## KBr₂(010) (No. 12), 9.8 Å thick layer
vdW-DF-cx results
electron affinity χ: 3.9 eV

## CaYIr, film, in (110) orientation,, thickness ≈ 7 Å
HSE06 results
remark: doubtful
electron affinity χ: 3.0 eV

## Lu2TiO5 (Cmcm), (001) surface, 15.4 Å film
SCAN+rVV10 results
electron affinity χ: 1.3 eV

## RbNa2AuO2 (Pnnm), (100) surface, 11.2 Å film
r²SCAN results
electron affinity χ: 1.7 eV